hexagonal gallium mononitride, Ga vacancy complexed with a substitutional Mn impurity at the Ga site, charge +2, spin 5/2, about Cs symmetry, nucleus: Mn with 4 N at 1.68 to 1.87 Å, part of the defect and with the most spin
functional: r²SCAN on HSE06 geometries
remark: not checked against measurements; a state with opposed spins is lower; the ground state is unsure; the sign means little, as η is near 1
C$_Q$(⁵⁵Mn): 20.9 MHz